Calculated properties

Q: What does DLPNO-CCSD(T)/CBS//B3LYP-D4 plus ωB97M-V/SMD solvation with no outer waters give for the reaction [Zn(H<sub>2</sub>O)<sub>6</sub>]²⁺ + C<sub>4</sub>H<sub>13</sub>N<sub>3</sub> ⇌ [Zn(C<sub>4</sub>H<sub>13</sub>N<sub>3</sub>)(H<sub>2</sub>O)<sub>3</sub>]²⁺ + 3 H<sub>2</sub>O in aqueous solution (ligand, in any protonation state: diethylenetriamine) (remark: the same calculation in ωB97M-V/SMD missed its lab check; the method's mean absolute error on like measurements is 9.5 log units)?
A: The lg K for complex formation at 25 °C is 18.7.

Task: estimate the hybrid DFT (HSE06) result for an O vacancy with added F near the interface of monoclinic HfO2(001) on amorphous SiO2 (2.0 Å into the amorphous SiO2 from interface 1) (remark: one site in one model; a metastable level; the passivant doesn't stay bonded at the defect; this method missed its lab check).
Answer: (+1/0) charge transition level above the VBM of monoclinic HfO<sub>2</sub> 5.64 eV and (0/-1) charge transition level above the VBM of monoclinic HfO<sub>2</sub> 3.98 eV

Task: estimate the DD-r²SCAN result for Bi on B's site in cubic BAs in F-43m (net spin 1 μB at charge +1 and 0 μB at charge 0) (remark: such values missed their lab check).
Answer: PL band width W(0 K) for electron capture by the +1 state 0.03 eV and 0 K emission peak width (FWHM) for capture of a VBM hole by the 0 charge state 0.12 eV

Q: What does r²SCAN+rVV10 give for an adsorbed Mn monomer on Cu(110) stretched biaxially by 3%?
A: The shortest distance to an Cu atom at the transition state of the lowest-barrier hop is 2.40 Å, the height above the topmost atom of the clean surface at the saddle point of the lowest-barrier hop is 1.22 Å, the Bader charge in the transition state (TS) of the easiest hop is 0.61 e and the magnitude of the adatom's Hirshfeld magnetic moment (spin only) at the easiest hop's transition state is 4.65 μB.

Q: What does RPBE//r²SCAN+rVV10 give for the reaction Zn* + N2H4(g) → Zn(N2H4)* at a top Zn atom (originally bonded to 5 F) on (110) surface of ZnF<sub>2</sub> (1.65 nm² supercell) (remark: not checked against measurements)?
A: The energy of reaction for ligand uptake is -1.21 eV.

Task: estimate the r²SCAN+rVV10 result for a lone Na ad-atom directly on GaN(10-10), with no layer in between (remark: this method missed its lab check on barriers; may depend on the cell and k-mesh).
Answer: minimum activation energy for surface diffusion by hopping 0.117 eV

Task: estimate the RPBE//rev-vdW-DF2 result for atomic O adsorbed on Al-terminated γ-TiAl(110) precovered with 17.5 Al per nm² (supercell area of 1.37 nm²) (remark: the same calculation in rev-vdW-DF2 missed its lab check on clean surfaces).
Answer: formation energy with H<sub>2</sub>O(g) and H<sub>2</sub>(g) as reference states -1.51 eV and change in adsorbate binding energy from the clean surface (positive = weakened, negative = strengthened) -0.02 eV

Task: estimate the HSE06 on r²SCAN+rVV10 geometries result for Sr-Si codoped zincblende AlN with 8.33% and 8.33% of the cations replaced, respectively (zero stress, one Al<sub>40</sub>Sr<sub>4</sub>Si<sub>4</sub>N<sub>48</sub> special quasirandom structure (SQS)) (remark: not checked against measurements).
Answer: ΔE<sub>v</sub> relative to wurtzite (anion alignment) 0.25 eV and CBM relative to wurtzite CBM (aligned at the anions) -0.55 eV

Q: What does HISS give for O-site C with added F close to the a-SiO<sub>2</sub>/a-InGaZnO<sub>4</sub> interface (distance from interface 1 into the amorphous InGaZnO<sub>4</sub>: 4.0 Å) (remark: one site in one model; includes a wider rearrangement of the stack; an unsure charge correction; not checked against measurements)?
A: The binding energy of F relative to a free F atom (positive if bound), charge state +5 before and after binding is 6.96 eV, the binding energy with respect to atomic F (positive = exothermic binding) at E<sub>F</sub> = E<sub>V</sub> of amorphous InGaZnO<sub>4</sub> is 1.35 eV, the F binding energy with E<sub>F</sub> at midgap of a-InGaZnO<sub>4</sub> (free-atom reference, positive = bound) is 3.12 eV and the fluorine binding energy (positive when bound, relative to the free atom) for E<sub>F</sub> at the bottom of the conduction band of amorphous InGaZnO<sub>4</sub> is 4.16 eV.

Q: What does DFT (PBEsol) give for the open step along [11-2] on the (111) surface of NiSi2 (fluorite structure, unreconstructed, terrace ending in a whole Si-Ni-Si layer, one layer high, from the vicinal (375) surface with terraces 9.5 Å wide, lowest-energy edge termination in PBEsol at midway chemical potentials, whose least coordinated atom is Si with 5 neighbours, with 1 more Si atom per period than the crystal and its terraces would have, for the Si atom with 5 neighbours within 2.80 Å)?
A: The displacement u<sub>⊥</sub> from the bulk lattice site (normal to the vicinal plane, positive outwards) is -0.24 Å and the mean bond-length relaxation (d − d<sub>bulk</sub>)/d<sub>bulk</sub> is -2.9 %.

Q: What does DD-r²SCAN give for a silicon-on-phosphorus substitution (Si<sub>P</sub>) in GaP (lowest-energy configuration for each charge state) (remark: not checked against measurements)?
A: The V<sub>rel</sub> (q = -1, E<sub>F</sub> = VBM) is 3.9 Å3, the relaxation volume in charge state -1 with the Fermi level at the conduction band minimum is 6.8 Å3, the slope of defect formation energy vs. (001) biaxial tensile strain, charge state -1, Fermi level at VBM is -25 meV/% and the strain derivative of the defect formation energy under uniaxial tension along [110], charge state -1, Fermi level at the VBM is -12 meV/%.

Q: What does LAK on r²SCAN geometries give for a Ga atom (with a share of the trapped electrons; neighbours O at 1.85, 1.89 and 1.95 Å; nearest metal In at 2.53 Å; 4.82 Å from the defect) at interstitial H (charge -1; as a hydroxyl; nearest metals Ga at 2.2 Å, Ga at 2.4 Å, In at 2.7 Å, In at 3.0 Å and Ga at 3.2 Å) in non-crystalline In-Ga oxide of metal composition In:Ga = 1:5 (remark: such values missed their lab check; a learned potential made the glass; metals trap two of the electrons, and in HSE06 such forms are almost never as stable as charge +1; includes a lasting rearrangement of the glass; the sign means little, as η is near 1)?
A: The ⁷¹Ga quadrupole coupling constant (C_Q) is 19.8 MHz and the EFG tensor asymmetry is 0.96.